RuCo [P3m1], (0001) biaxial strain, ε = -2% by DFT-PBEsol → strain normal to the (0001) plane 1.256 %